Simulation summary

RuO(OH)* → RuO* + OH* on Ru(10-11) / rev-vdW-DF2 (remark: this method missed its lab check) / E<sub>a</sub> from the adsorbed reactant: 0.67 eV
NbAl3 (I4/mmm), interstitial F, most stable site, F next to 2 Al and 1 Nb, F taken from F2 gas / r²SCAN+rVV10 on rescaled r²SCAN geometries (remark: not checked against measurements) / solution energy E<sub>sol</sub> excluding zero-point energy: -0.77 eV / dissolution energy with r2SCAN zero-point correction: -0.73 eV
the gas-phase ion-pair formation e⁻ + Zr(NCO)(OMe)3 → Zr(NCO)(OMe)2⁺ + OCH3⁻ + e⁻ / B2GP-PLYP-D3(BJ)//ωB97X-D3(BJ) (remark: not checked against measurements) / minimum energy thermochemically required for the reaction at 0 K: 9.82 eV
diamond-cubic Ge (Fd-3m), vacancy–O complex (Vac<sub>Ge</sub>–O<sub>i</sub>), most stable geometry for each charge state / r²SCAN / relaxation volume at charge -2, Fermi level at the top of the valence band: -7.7 Å3 / trace of the relaxation volume tensor for q = -2, E<sub>F</sub> at the CBM: -22.6 Å3 / lowest (most negative or least positive) strain derivative of the formation energy among defect orientations, (001) biaxial tension, charge state -2, Fermi level at the valence band maximum: -4 meV/% / maximum dE_f/dε over defect orientations for biaxial tensile strain in the (001) plane, q = -2, E<sub>F</sub> at the VBM: 144 meV/% / lowest slope of formation energy vs. tensile strain among defect orientations, uniaxial stress along [110], charge -2, Fermi level at the valence band maximum: -2 meV/% / maximum strain derivative of the defect formation energy over orientations, uniaxial tension along [110], charge state -2, Fermi level at the VBM: 140 meV/%